Calculated properties

[DFT (LDA)] MgCd3Se2S2 (Cmm2): calculated bandgap energy = 1.14 eV
[TASK] ilmenite LiNbO3, sheared by +1.5% between the [1-100] and [11-20] axes: calculated bandgap energy = 4.98 eV; vs observed: unstrained LiNbO3 (R3c): optical gap 3.7 eV (single crystal)
[DFT-HSE06] AgPtScZn (F-43m): enthalpy of formation = -0.69 eV per atom
[DFT-HSE06] Pb3S2Se (C2/c) (remark: doubtful): harmonic mean of the directional hole effective masses = 0.142 m_0
[DFT-r2SCAN] Rb2V2BrCl5 (Amm2) (remark: not the ground state; doubtful: the run may have ended in a false, metastable or unconverged electronic or spin state): mean interatomic distance between chlorine and its 2 nearest neighbouring atoms = 2.455 angstrom
[DFT-r2SCAN] B3Ir2 (P6_3/mmc): enthalpy of formation = -0.14 eV per atom
[HSE06+BSE] CsInO8W2 (P-3m1), (10-10) biaxial strain, ε = -2%: lowest direct exciton binding energy = 2.275 eV, photon energy of the first optically allowed exciton resonance = 4.610 eV, real part of the complex refractive index at 589 nm with excitonic effects = 1.778
[r2SCAN+SOC] TiNbC (I41md): volume = 13.6 Å3/atom
[PET-OMat-S (machine-learned potential)] Cu2SnS2Se (Cmc21): softest optical mode frequency at q = 0 (negative if unstable) = 45.86 1/cm, isotropic average of the lattice thermal conductivity tensor at 300 K = 3.453 W/(m K), mean κ_lat of the monoisotopic crystal at T = 300 K = 3.494 W/(m K)
[PET-OMAD-S (machine-learned potential)] MgCdSSe (P3m1), -1.5% biaxial strain in the (0001) plane, other dimensions held: energy relative to the unstrained structure = 4.327 meV atom⁻¹, mean in-plane normal stress in the tension-positive convention = -1.889 GPa
[PET-OMAD-S (machine-learned potential)] Y2TaNbSe8 (C2): enthalpy of formation = -1.11 eV per atom
[DFT-PBEsol] CSn (Cm): volume = 16.2 Å3/atom
[rev-vdW-DF2] InRh3 (Pm-3m): softest optical mode frequency at q = 0 (negative if unstable) = 121.6 1/cm
[rVV10] HfSe2Te2Zr (C2/m), -2.4% equibiaxial strain in (100), other strain components zero (remark: without LO-TO splitting): ω_max(Γ) = 225 1/cm
[LAK] Co2CuHf3 (P4/mmm) (remark: doubtful: it includes the strain energy of another functional's geometry): enthalpy of formation = -0.09 eV per atom
[DFT-PBEsol] ZrGa2-type Al2Ti: ρ(300 K) = 18.2 μΩ-cm
[DFT-PBEsol] CoZr5 (P4/mmm), sheared by +1.5% between the [100] and [001] axes: softest optical mode frequency at q = 0 (negative if unstable) = 59.11 1/cm
[DFT-r2SCAN] C4MgSr (Cmmm): softest optical mode frequency at q = 0 (negative if unstable) = -164.1 1/cm, ε∞ (isotropic average) = 3.427, long-wavelength index of refraction (isotropic average) = 1.851
[DFT-PBEsol] BiInO2Y6 (Fm-3m): volume = 21.3 Å3/atom
[DFT-r2SCAN] Cu2KNaSe2 (P-3m1), (0001) biaxial strain, ε = -3%: softest optical mode frequency at q = 0 (negative if unstable) = 51.53 1/cm
[DFT-r2SCAN] BaAs (P-6m2), on the lattice of BaSb: softest optical mode frequency at q = 0 (negative if unstable) = 49.78 1/cm
[DFT-r2SCAN] YTlSe2 (R-3m): highest Γ-point phonon frequency of the simulation cell = 197.6 1/cm
[DFT-HSE06] AgLiMgO2 (C2/m): calculated minimum direct band gap = 2.411 eV
[SevenNet-0 (machine-learned potential)] TaW3 (P4/nmm): bulk modulus B0 = 259 GPa
[r2SCAN+SOC] W2AuPd3 (Pmm2): volume = 15.2 Å3/atom
[HISS+SOC] Ag4AsBa2Ca2P3 (Cm) (remark: doubtful): average electron effective mass = 0.57 m_0
[DFT-r2SCAN] Ba3SrCl8 (Pm-3m): ρ_calc = 3.411 g/cm³, mean NN distance = 3.096 angstrom, unit cell dimension a = 7.252 angstrom, mean interatomic distance between strontium and its 8 nearest neighbouring atoms = 3.074 angstrom, mean interatomic distance between barium and its 8 nearest neighbouring atoms = 3.163 angstrom
[DFT-PBEsol] Ag2As4Ba (Fddd), at the lattice parameters of BaAg2P4: D(E) averaged from about 0.4 eV below to about 0.4 eV above EF = 0.148 states/eV per atom
[DFT (LDA)] HfW (P21/m): calculated bandgap energy = 0.00 eV
[MACE-MPA-0 (machine-learned potential)] MoIr2Cu (I4/mmm) (remark: without LO-TO splitting): ω_max(Γ) = 196 1/cm
[M06-SX] CHf4N3 (Cmmm): D(E) averaged from about 0.2 eV below to about 0.2 eV above EF = 0.198 states/eV per atom
[MS-PBEl] AsCsNa2 (R-3m): enthalpy of formation = -0.36 eV per atom